Simulation summary

Compound, Space group, Case, measured, Theory, Remark, Result
3R-MoTe₂, R3m, under 1 GPa, MoTe2 (P63/mmc) at ambient pressure: density 7.7 g/cm³, rev-vdW-DF2, -, density ρ 7.757 g/cc; ⟨d_NN⟩ 2.733 Å; shortest interatomic distance involving Mo 2.732 Å
MgCl2, Fm-3m, -, "MgCl2 (rhombohedral, R-3m): density 2.32 g/cm³", PBE+D3(BJ), -, density ρ 2.548 g/cc; ⟨d_NN⟩ 2.721 Å; cell length a 6.284 Å; shortest interatomic distance involving Mg 2.721 Å
W₃NbS₂Se₆, P3m1, -, -, PBE+D3(BJ), -, density ρ 8.404 g/cc; ⟨d_NN⟩ 2.507 Å; cell length a 3.277 Å; c 25.13 Å; average of the 6 shortest interatomic distances from the Nb site 2.566 Å
ordered Ge₀.₂₅Si₀.₇₅O₂, Immm, -, -, GGA-PBE, -, density ρ 4.660 g/cc; ⟨d_NN⟩ 1.789 Å; cell length a 5.497 Å; b lattice parameter 6.050 Å; c 6.104 Å; average of the 6 shortest interatomic distances from the Ge site 1.884 Å
Gd₂Sn₂O₇, Fd3̄m, biaxially strained by -1.5% in the (001) plane, -, GGA-PBE, -, density ρ 7.589 g/cc; ⟨d_NN⟩ 2.128 Å; shortest Sn–neighbor distance in the first coordination shell 2.067 Å; distance from tin to the furthest atom in its first coordination sphere 2.077 Å; lattice strain Δd/d_0 of the (001) planes 1.070 %
ordered Cs₀.₂₅K₀.₇₅Cl, Pm3̄m, biaxially strained by -0.8% in the (001) plane, -, GGA-PBE, -, density ρ 2.279 g/cc; ⟨d_NN⟩ 3.281 Å; shortest Cl–neighbor distance in the first coordination shell 3.281 Å; distance from chlorine to the furthest atom in its first coordination sphere 3.317 Å; lattice strain Δd/d_0 of the (001) planes 0.286 %
ZnWO₃, R3̄c, -, -, GGA-PBEsol, -, density ρ 9.368 g/cc; ⟨d_NN⟩ 2.003 Å; cell length a 5.421 Å; c 12.42 Å; average of the 6 shortest interatomic distances from the W site 2.005 Å
RuMo₅N₆, P3̄m1, -, -, GGA-PBE, -, density ρ 9.191 g/cc; ⟨d_NN⟩ 2.163 Å; cell length a 2.863 Å; c 16.92 Å; average of the 6 shortest interatomic distances from the Ru site 2.174 Å
L10 ZnPd, P4/mmm, -, -, GGA-PBE, doubtful, density ρ 9.915 g/cc
In5AlP6, Cm, -, -, r²SCAN, -, density ρ 4.400 g/cc; ⟨d_NN⟩ 2.489 Å; cell length a 17.97 Å; b lattice parameter 4.120 Å; c 8.244 Å; lattice parameter β (conventional cell) 103.3 °
ZrTaSi4, F222, -, -, GGA-PBEsol, -, density ρ 7.019 g/cc; ⟨d_NN⟩ 2.588 Å; cell length a 4.923 Å; b lattice parameter 8.432 Å; c 8.766 Å; average of the 14 shortest interatomic distances from the Zr site 2.902 Å
W₂HfCN₂, I4/mmm, -, -, GGA-PBE, -, density ρ 14.79 g/cc; ⟨d_NN⟩ 2.140 Å; cell length a 3.158 Å; c 13.21 Å; average of the 6 shortest interatomic distances from the W site 2.214 Å